Calculated properties

Crystal & Symmetry & Case & Functional & Remark & Result \\
\hline
AlScY2O6 & No. 14 & - & MACE-MPA-0 (machine-learned potential) & - & bulk modulus 180 GPa \\
Ru2B3 & No. 194 & O substituting for B (6-fold site), substituted fraction x = 1/24 & r²SCAN & - & density of states within about 0.4 eV of the Fermi level 0.356 states/eV per atom \\
Cu3PS4 & Pmn21 & I substituting for S (site 2 of 3), 3.12% I & GGA-PBEsol & - & net spin moment of the cell 1 μB; largest spin moment on one atom 0.173 μB \\
MnAgSe2 & No. 164 & neutral Mn-on-Ag antisite defect, relative to the pure elements, supercell of 36 atoms & GGA-PBEsol & - & formation energy 0.04 eV \\
Ga4In2As3Sb3 & No. 157 & - & HSE & - & calculated smallest direct gap 0.310 eV \\
ordered Ta0.375Nb0.625 & No. 229 & - & r2SCAN+SOC & - & calculated band gap 0.00 eV \\
WMn2Ba3O9 & No. 164 & Mg substituting for Mn, substituted fraction x = 1/4 & r²SCAN & - & net spin moment of the cell 11 μB; largest spin moment on one atom 3.794 μB \\
Ta4HfC2N2 & No. 12 & - & r²SCAN & - & volume 12.1 Å³/atom \\
NiGeP3 & No. 9 & - & PBEsol+DMFT & - & largest lasting moment of a d shell in the paramagnet 0.060 μB; largest instantaneous moment of a d shell 1.014 μB \\
Mo2WS3Se3 & No. 156 & neutral vacant Se site (site 2 of 3), relative to the pure elements, supercell of 36 atoms & PET-OMat-S+D3(BJ) (machine-learned potential) & - & formation energy 3.05 eV \\
RuNb15 & No. 221 & - & r2SCAN+D3(BJ) & - & density of states within about 0.4 eV of the Fermi level 1.169 states/eV per atom \\
ordered In0.5Al0.5Se & No. 160 & - & PET-OMat-S (machine-learned potential) & - & elastic constant C44 19.08 GPa; Poisson's ratio (Hill average) 0.281; longitudinal speed of sound in a polycrystal 3.839 km/s; transverse speed of sound in a polycrystal 2.120 km/s; elastic Debye temperature 244.2 K \\
Bi2Ni3Se2 & No. 12 & Al substituting for Ni (site 1 of 3), substituted fraction x = 1/12 & GGA-PBEsol & - & substitution energy 0.52 eV \\
Ag2YBa & No. 123 & - & GGA-PBEsol & - & bulk modulus 45 GPa \\
Tm2Au2In & P4/mbm & (100) surface, 3.9 Å film & GGA-PBEsol & - & density of states within about 0.2 eV of the Fermi level 3.931 states/eV per atom; spin polarisation near the Fermi level -83.61 %; largest spin moment on one atom 1.233 μB \\
kesterite-type ZnAg2GeSe4 & - & - & mBJ & - & calculated widest gap near the Fermi level 1.267 eV; calculated gap between filled and empty levels 1.267 eV \\
LaY4Se5 & R-3m & - & r2SCAN+D3(BJ) & - & formation energy -2.12 eV/atom \\
SrLaAuGe & F-43m & Sb substituting for Ge, 1 in 8 & HSE & doubtful: it includes the strain energy of another functional's geometry & substitution energy -0.81 eV \\
K2VCl3F & Immm & - & LDA+U & not the ground state & largest spin moment on one atom 2.742 μB \\
PtIrBa6 & No. 148 & - & PET-OMat-S (machine-learned potential) & - & elastic constant C44 9.57 GPa; Poisson's ratio (Hill average) 0.284; longitudinal speed of sound in a polycrystal 2.420 km/s; transverse speed of sound in a polycrystal 1.329 km/s; elastic Debye temperature 120.4 K \\
Y6PtIn2 & P-62m & Al substituting for In, 1 in 6 & AM05 & doubtful: it includes the strain energy of another functional's geometry & substitution energy 0.45 eV \\
TaPt2SSe5 & Cm & - & rVV10 & - & density of states within about 0.4 eV of the Fermi level 0.495 states/eV per atom \\
beta-W-type InNb3 & - & Ag substituting for In, substituted fraction x = 1/8 & PET-OMat-S (machine-learned potential) & - & substitution energy 0.81 eV \\
PdRb2H2 & No. 139 & (001) surface plane, thickness t = 19.0 Å & AM05 & - & ionization potential 1.54 eV \\
CrSc2O6 & No. 121 & - & evGW0@PBEsol & - & calculated band gap 4.35 eV \\
GaIr5NiFe5 & No. 1 & - & GGA-PBEsol & not the ground state & volume 12.5 Å³/atom \\
NpI3 & No. 176 & (0001) surface plane, thickness t = 9.1 Å & HSE & not the ground state & largest spin moment on one atom 3.972 μB \\
Al2CuPd & No. 225 & - & GGA-PBEsol & - & density of states within about 0.2 eV of the Fermi level 0.206 states/eV per atom; mean Fermi velocity 11.87 10⁵ m/s \\
ordered Fe3Ni4Al0.5Ga0.5 & No. 65 & - & HSE & - & density of states within about 0.4 eV of the Fermi level 0.390 states/eV per atom; spin polarisation near the Fermi level -41.37 %; largest spin moment on one atom 3.222 μB \\
Sr2LaMn2O7 & I4/mmm & neutral O vacancy (site 1 of 3), 48-atom cell & r²SCAN & - & density of states within about 0.4 eV of the Fermi level 0.104 states/eV per atom; spin polarisation near the Fermi level 99.79 %; net spin moment of the cell 30 μB; largest spin moment on one atom 3.356 μB \\
UAuCu4 & F-43m & neutral Au-on-U antisite, 24-atom cell & GGA-PBEsol & not the ground state & spin polarisation near the Fermi level 58.84 % \\
Cu6Sr2As5 & No. 139 & (101) surface plane, thickness t = 12.4 Å & PET-OMat-S (machine-learned potential) & doubtful: the cells may differ in a second way, such as a distortion that only some of them made, so their differences needn't come from the stated change & surface energy 0.64 J/m2 \\